DFT results

Formula & Case & Theory & Interatomic distance of the newly created B-Ge bond in the reaction product [angstrom] & Interatomic distance of the newly created Cl-Sn bond in the reaction product [angstrom] \\
\hline
otherwise H-covered Ge(001)-2×1 & reaction BCl3(g) → BCl2* + Cl* (dissociative adsorption; BCl2 goes to the Ge atom and Cl to the Sn atom) at the two atoms of one dimer (bare Ge and bare Sn), 2.56 nm² cell & r2SCAN+rVV10 & 2.04 & 2.37 \\